Computed values

PW91 gives AlIn5P3As3 (Cm) (remark: doubtful: it includes the strain energy of another functional's geometry) a mixing enthalpy with respect to Cm Al2PAs and Cm In2PAs of 6.742 meV atom⁻¹.